DFT results

- hydroxylated α-Al2O3(0001), with 15.3 bridging OH per nm², after replacing 0.7 OH per nm² by Cl, 1.37 nm² cell: r²SCAN+rVV10 (remark: from a provisional projection) arithmetic mean of the Cl-Al ICOHP over added Cl atoms bonded to 1 Al -4.13 eV, mean ICOBI per Cl–Al bond, added Cl with 1 Al neighbours 0.46